Calculated properties

According to DFT-PBEsol, TlPrCdSe3 (space group Cmcm) (on the lattice of CsPrCdSe3) has a net spin moment of 0.33 μ_B/atom.

At the DFT-r2SCAN level, La2OsRhSi4 (space group Amm2) (-2% uniaxial strain along [100]) shows an average volume per atom of 18.9 Å3/atom.

According to MACE-MPA-0 (machine-learned potential), MgErIr4 (space group F-43m) has a polycrystalline P-wave velocity of 4.295 km/s, a transverse sound velocity v_t of the polycrystalline aggregate of 1.996 km/s and an elastic-constant Debye temperature T_D of 259.6 K.

According to DFT-r2SCAN, pyrite-type GeN2 (-0.5% biaxial strain in the (001) plane) has an average volume per atom of 8.5 Å3/atom.

At the Stillinger-Weber (force field) level, Hg4ZnSeTe4 (space group Cm) shows an average volume per atom of 31.4 Å3/atom.

At the BLYP level, TaMnCo2 (space group P4/mmm) (spins 120° spiral) shows a calculated bandgap of 0.00 eV.

At the DFT-PBEsol level, NiV2Ge2 (space group C2/m) shows an average volume per atom of 13.5 Å3/atom.

According to SevenNet-l3i5 (machine-learned potential), MgCoCuZn (space group Pmmm) (remark: without LO-TO splitting) has a highest-frequency Γ mode without LO–TO splitting of 316 cm⁻¹.

At the PET-OMat-S (machine-learned potential) level, AuCuPS4 (space group I-4) (remark: without LO-TO splitting) shows a highest-frequency Γ mode without LO–TO splitting of 486 cm⁻¹.

According to DFT-HSE06, CdHg3Zn3S7 (space group R3m) has a calculated E_g (direct) of 1.280 eV and a median energy of optical transitions of 6.425 eV.

At the DFT-HSE06 level, Hf3ZrNi4Ga2Sb2 (space group C2) (-1.2% uniaxial strain along [001]) shows a calculated bandgap of 0.60 eV.

At the DFT (LDA) level, NbNi2Si2 (space group I4/mmm) (remark: doubtful: it includes the strain energy of another functional's geometry) shows a ΔE_f of -0.65 eV atom⁻¹.

According to DFT-PBEsol, Ca6SnSiNF (space group F-43m) has a polycrystalline P-wave velocity of 5.882 km/s, a transverse sound velocity v_t of the polycrystalline aggregate of 3.697 km/s and an elastic-constant Debye temperature T_D of 432.9 K.

According to HSE06+D3(BJ), ScSeCl7 (space group P1) has a calculated E_g (direct) of 4.208 eV.

At the r2SCAN+D3(BJ) level, TiWS3Se (space group R3m) shows an elastic tensor component C33 of 49.95 GPa, an elastic tensor component C44 of 12.66 GPa and a ν (Hill average) of 0.246.

At the DFT-PBEsol level, LaCoZn3 (space group Pm-3m) (at 15 GPa) shows a lattice constant a of 4.361 Å, a mass density of 7.889 g/cc and an average nearest-neighbor distance of 2.361 Å.

According to DFT-HSE06, Rb2PdH6 (space group Fm-3m) (+1% biaxial strain in the (001) plane) (remark: doubtful) has an electron effective mass of 0.68 m0.

At the DFT-r2SCAN level, Ba2LaTaO6 (space group R-3) (-0.5% biaxial strain in the (11-20) plane) (remark: doubtful: the cells may differ in a second way, such as a distortion that only some of them made, so their differences needn't come from the stated change) shows a reciprocal of the direction-averaged inverse hole effective mass of 1.650 m0, an energy relative to the unstrained structure of 0.258 meV atom⁻¹ and a mean biaxial stress (tension positive) of -0.745 GPa.

According to DFT (LDA), Sr2PtGe (space group R3m) (remark: without LO-TO splitting) has a highest-frequency Γ mode without LO–TO splitting of 213 cm⁻¹.

At the DFT-PBEsol level, Mg4RuCu3 (space group P4/mmm) (remark: without LO-TO splitting) shows a highest-frequency Γ mode without LO–TO splitting of 314 cm⁻¹.

At the EAM (force field) level, Co3PdNi4 (space group C2/m) shows a G_VRH of 63.90 GPa, an E_Hill of 170.6 GPa, a ν (Hill average) of 0.335, a polycrystalline P-wave velocity of 5.264 km/s, a transverse sound velocity v_t of the polycrystalline aggregate of 2.622 km/s and an elastic-constant Debye temperature T_D of 387.3 K.

According to DFT-HSE06, TaCr5 (space group Cmmm) has a calculated bandgap of 0.00 eV.

At the r2SCAN+rVV10 level, TaNiB (space group Cmcm) (at 2 GPa) shows a density of states within about 0.2 eV of the Fermi energy of 0.319 states/eV per atom.

At the PET-OMat-S (machine-learned potential) level, BeCu2GeS4 (space group I-4) shows a lowest optical phonon frequency at Γ (imaginary shown as negative) of 80.24 cm⁻¹.